Calculated properties

According to CCSD(T)//PBE0-D3(BJ), the gas-phase reaction SnH3Et → SnH2 + C2H6 (remark: not checked against measurements) has a ΔH‡_298K for a single step of 213.7 kJ/mol. According to r2SCAN+rVV10//PBE0-D3(BJ), the gas-phase reaction Al(CH3CH(CH2)CH3)I2 → Al(CH3)I2 + CH3CHCH2 (remark: the same calculation in ωB97M-V missed its lab check on main-group barriers) has an activation enthalpy ΔH‡ at 298 K, one step of 130.0 kJ/mol. According to ωB97M-V//PBE0-D3(BJ), the gas-phase reaction W(OEt)6 + H2O → W(OH)(OEt)5 + EtOH (remark: not checked against measurements; the barrier from the reactants' complex may be much higher) has a single-step enthalpy barrier at 298 K from separated reactants of 61.2 kJ/mol, a Δ‡G (one step, 298 K, 1 bar, from separated reactants) of 117 kJ/mol, a Δ‡G (one step, 500 K, 1 bar, from separated reactants) of 153 kJ/mol and a Δ‡G (one step, 700 K, 1 bar, from separated reactants) of 189 kJ/mol. At the PBE0-D3(BJ)//ωB97X-D3(BJ) level, the gas-phase abstraction CuCl + SiH3 → Cu + SiH3Cl (remark: the same calculation in ωB97M-V missed its lab check on activation energies) shows a ΔH‡ (298 K, doublet path, vs. separated reactants) of -76.5 kJ/mol. According to ωB97M-V//ωB97X-D3(BJ), the gas-phase reaction Ru(C2H5)Cp(CO)2 + SiH(OSiH3)3 → Ru(Si(OSiH3)3)Cp(CO)2 + C2H6 (second reactant: a molecular model of a hydride; surface modeled: silica) (remark: not checked against measurements; part of the path wasn't followed, so the barrier may be higher; a far lower saddle may exist) has an enthalpy barrier at 298 K with respect to the free reactants on the singlet potential energy surface of 114.2 kJ/mol. According to PBE0-D3(BJ)//ωB97X-D3(BJ), the gas-phase reaction SiCl3(CH2CH2CH3) + Si(OOH)(OSiH3)3 → Si(OSiH3)3(OOSiCl2(CH2CH2CH3)) + HCl (second reactant: a molecular model of a hydroperoxide; surface modeled: silica) (remark: not checked against measurements) has an enthalpy barrier at 298 K with respect to the free reactants on the singlet potential energy surface of 75.8 kJ/mol. At the r2SCAN-D4//ωB97X-D3(BJ) level, the gas-phase reaction CoCp(CO)2 + Si(NH2)4 → Co(NH2)(CO)2 + Si(NH2)3(cyclo[CHCHCHCHCH]) (second reactant: a molecular model of an amino group; surface modeled: silicon nitride) (remark: not checked against measurements; the saddle lies below the separated products; another of the model's groups binds in the highest saddle, which may lie too low) shows an activation enthalpy at 298 K relative to the separated reactants on the triplet surface of 196.5 kJ/mol. At the CCSD(T)//ωB97X-D3(BJ) level, SiCl(CH3)3 + CH3OH → Si(CH3)3(OCH3) + HCl (gas-phase protonolysis) (remark: the same calculation in ωB97M-V missed its lab check on activation energies) shows an enthalpy barrier at 298 K with respect to the free reactants on the singlet potential energy surface of 94.5 kJ/mol. According to CCSD(T)//ωB97X-D3(BJ), the exchange reaction MoO2Cl2(g) + SiH2I2(g) → MoO2ClI(g) + SiH2ClI(g) (remark: not checked against measurements; its basis overbinds saddles with such heavy atoms, so the barrier is probably too low) has an enthalpy barrier at 298 K with respect to the free reactants on the singlet potential energy surface of 83.9 kJ/mol. According to r2SCAN-D4//ωB97M-V, the gas-phase reaction WBr5 + H2 → WHBr4 + HBr (remark: not checked against measurements; spin-orbit coupling is treated only roughly) has a single-step enthalpy barrier at 298 K from separated reactants of 83.4 kJ/mol. According to PBE0-D3(BJ), the gas-phase reaction Al(OiPr)3 + H2O → Al(OH)(OiPr)2 + iPrOH (remark: not checked against measurements; the saddle lies below the separated products; the reactants first form a complex; the barrier from the reactants' complex may be much higher) has a single-step enthalpy barrier at 298 K from separated reactants of -67.1 kJ/mol and an activation entropy ΔS‡ at 298 K and 1 bar, elementary step, referenced to the isolated reactants of -150 J/(mol K). According to r2SCAN-D4//ωB97X-D3(BJ), the gas-phase reaction HfCpCl3 + Si(OSiH3)3 → HfCpCl2 + SiCl(OSiH3)3 (second reactant: a molecular model of an E′ centre, which is a threefold Si with an unpaired electron; surface modeled: silica) (remark: not checked against measurements; strong spin-orbit coupling is left out) has a ΔH‡ (298 K, doublet path, vs. separated reactants) of 5.3 kJ/mol.